DFT results

compound & space group & system & method & distance from Ta to its farthest first-shell neighbor [angstrom] & strain perpendicular to the (001) plane [%] \\
\hline
Ta2O5 & Cmmm & -2.4% biaxial strain in the (001) plane & PBEsol & 2.143 & 0.267 \\